[DFT (PBEsol)] Zn2Au2LaB (P4/mmm): calculated energy band gap = 0.00 eV